Simulation summary

According to MS0, Al₃AsSb₂ (No. 156) has a volume of 27.5 Å³/atom.

According to rVV10, ZrLu₂N₂ (No. 166) has a volume of 16.1 Å³/atom.